compound & space group & functional & remark & conduction-band effective mass [m0] \\
\hline
Ga6Se5S & Cm & rVV10 & doubtful: it relaxed to a cell whose proportions differ from the given one's by over 8% & 0.07 \\
BaCd2F6 & Immm, no. 71 & optB88-vdW & - & 0.45 \\
GaMg4NbO8 & F-43m, no. 216 & TASK & doubtful & 3.21 \\
Rb2PbCl6 & P-3m1 & DFT-r2SCAN & - & 0.58 \\
GeSi4C5 & Imm2 & GFN1-xTB (tight binding) & - & 0.40 \\
ZnP2 & Pna21 & SCAN+rVV10 & - & 0.47 \\
LiCuGa2Se4 & I-42m & BEEF-vdW & - & 0.11 \\
KAg2BiCl6 & R-3 & DFT-r2SCAN & - & 1.01 \\
AuNaS2 & Pmmm, no. 47 & MGGAC & - & 0.33 \\
AuCsMgSe2 & Cmme, no. 67 & AM05 & doubtful & 0.41 \\
MgZnO2 & R3m & WC & - & 0.24 \\
Ca2MgSTe2 & Immm, no. 71 & BEEF-vdW & doubtful & 0.50 \\
AuF6K & R-3, no. 148 & BEEF-vdW & doubtful & 5.04 \\
MgLuNO & P4/mmm & DFT-PBEsol & - & 0.17 \\
BiInS5Sr2 & Cmc21, no. 36 & AM05 & - & 0.29 \\
MgSiPSb & I212121 & LDA+SOC & - & 0.20 \\
Ba2MgS3 & P-3m1 & DFT-PBEsol & - & 0.43 \\
BiCuK3MgO6 & C2, no. 5 & DFT-r2SCAN & doubtful & 3.35 \\
Be2ZnCdSe4 & Pc & DFT-r2SCAN & - & 0.20 \\
BeKP & P-6m2, no. 187 & DFT (LDA) & - & 0.50 \\
F8Hg3Sr & Pm-3m, no. 221 & DFT-PBEsol & - & 0.38 \\
BaC8Sr3 & C2, no. 5 & optB88-vdW & - & 0.55 \\
Mg2Se3TeZn2 & R3m, no. 160 & DFT-r2SCAN & - & 0.17 \\
Br2FrNa2ORb & I4mm, no. 107 & DFT (LDA) & - & 0.28 \\
O6Rb2SnTe & R3, no. 146 & DFT-r2SCAN & - & 0.45 \\
Al4AsGa2Sb5 & R3, no. 146 & DFT-PBEsol & - & 0.14 \\
BrCd3Cl2Sb & Pm, no. 6 & TASK & - & 0.29 \\
BiCl6InRb2 & R3, no. 146 & DFT-PBEsol & - & 0.58 \\
AsLiSr & P63/mmc, no. 194 & EV93 & - & 0.44 \\
Ga2GeS & I-42d, no. 122 & DFT-HSE06 & - & 0.09 \\
Ag3AuS2 & R32, no. 155 & DFT-PBEsol & - & 0.41 \\
Ga2Al3N5 & Imm2 & DFT-PBEsol & - & 0.25 \\